Calculations on the La_Zr–H_i center in monoclinic ZrO2 [P2_1/c] (charge -1, spin 1/2, about C1 symmetry) with HSE06 (remark: this charge is never the stable one) yield a net unpaired spin on all hydrogen atoms combined of 0.02 electrons, a net unpaired spin on all lanthanum atoms combined of 0.01 electrons, a net unpaired spin on all oxygen atoms combined of 0.32 electrons and a net unpaired spin on all zirconium atoms combined of 0.66 electrons.